LiGd2Cu (space group No. 225) | DFT (PBE) | formation energy -0.04 eV per atom
K3ZnP2H (space group No. 8) | r2SCAN meta-GGA | formation energy -0.42 eV per atom